crystal  symmetry  case  observed  functional  remark  result
MgSO4  I-4  (100) surface, 10.4 Å film  -  LDA  doubtful: it includes the strain energy of another functional's geometry  surface energy 0.45 J/m2
SnGeS2Se2  Cm  two-dimensional (2D) nanosheet, 2 layers  -  PBEsol+D3(BJ)  doubtful  electron affinity 5.39 eV
tantalum nitride (110)  I41md  17.4 Å film  bulk TaN (ε, hexagonal B35): band gap 0 eV (a metal, no gap)  HISS+SOC  -  calculated VBM–CBM gap 0.70 eV
Ga2PbBr6  R3  neutral Pb on the Ga site (site 1 of 2), 36-atom cell  -  LDA  doubtful  calculated maximum gap around the Fermi energy 1.197 eV
SrPtNiGa2  P4/nmm  neutral vacancy on the Ni sublattice, 30-atom cell  -  HISS  -  density of states N(E) averaged over approximately EF ± 0.4 eV 0.368 states/eV per atom
NbV2C  Cmcm  (010) surface, 8.8 Å film  -  vdW-DF3-opt1  doubtful: it includes the strain energy of another functional's geometry  surface energy 3.16 J/m2
IrIn2O6 (001)  P42/mnm  4.9 Å film  -  PBEsol  -  net magnetization 0.00 μB/atom
CuSn2 (311)  Fm-3m  9.6 Å film  -  HSE06  -  density of states N(E) averaged over approximately EF ± 0.2 eV 0.372 states/eV per atom
Ga7P3As4  R3  Bi dopant on an As site (site 2 of 2), 1 in 8  -  HSE06  -  calculated maximum gap around the Fermi energy 1.644 eV; calculated occupied-unoccupied gap 1.644 eV
Hf2ZrAl  P4/mmm  neutral Hf on the Zr site, 32-atom cell  -  LDA  -  density of states N(E) averaged over approximately EF ± 0.4 eV 0.814 states/eV per atom
YbPb (101)  P4/mmm  11.0 Å film  -  MS-PBEl  -  density of states N(E) averaged over approximately EF ± 0.2 eV 0.494 states/eV per atom
neptunium dodecaboride  Fm-3m  -  -  v2-sregTM  -  density of states N(E) averaged over approximately EF ± 0.4 eV 0.408 states/eV per atom; spin polarisation near the Fermi level 66.55 %; maximum atom-resolved spin moment 3.199 μB